DFT results

formula; case; functional; remark; longitudinal surface stress along the 5.11 Å edge of the surface cell (negative if compressive) [N/m]; surface stress perpendicular to the 5.11 Å cell edge (tensile positive) [N/m]; unsigned shear surface stress along the cell's 5.11 Å side [N/m]
vacuum-separated Hf0.5Zr0.5O2 (010) slab containing 6 cation layers and constructed from the monoclinic structure (space group P21/c); ordered in alternate Hf and Zr planes, surface peroxide formed by adding 2 O per face to a 27 Å² cell; r²SCAN+rVV10; not checked against measurements; -0.53; 4.38; 1.15